[rev-vdW-DF2//r²SCAN+rVV10] SiO2(101) (α-cristobalite, 4.9 single silanols/nm²), reaction Sn-O-H* + ZnEt2 → Sn-O-ZnEt* + C2H6 (next cycle's ligand exchange; following O-H* + SnCl4 → O-SnCl3* + HCl and then O-SnCl3* + H2O → O-SnCl2(OH)* + HCl and then O-SnCl2(OH)* + H2O → O-SnCl(OH)2* + HCl and then O-SnCl(OH)2* + H2O → O-Sn(OH)3* + HCl; the grafted Sn is bonded to one O and one OH of the surface), lateral cell size 1.63 nm² (remark: r2SCAN+rVV10 missed its lab check on barriers; the starting surface has a lower form): energy barrier relative to the adsorbed reactants = 0.64 eV, energy of the activated complex with the isolated reactants taken as zero = -0.02 eV, reverse barrier from the adsorbed products = 1.57 eV, overall barrier E_b (biggest climb from any state to a downstream state, up to and including desorption) = 0.64 eV
[RPBE//r²SCAN+rVV10] Ge(111) capped by a monolayer of H, one on each topmost Ge, etch step (*Ge)GeI3 + I(g) → *Ge• + GeI4(g) (I• breaking the last Ge-Ge back bond), A = 1.25 nm² per surface cell (remark: r2SCAN+rVV10 missed its lab check on barriers; a barrierless path may exist; other bonds change too; semilocal DFT tends to lower or remove radicals' barriers): activation barrier relative to the adsorbed state = 0.70 eV, largest cumulative energy rise from any state to a later one on the reaction and desorption pathway = 0.70 eV